Simulation summary

[r²SCAN] orthorhombic Ga4InN3Sb2 (Imm2): calculated band gap = 0.00 eV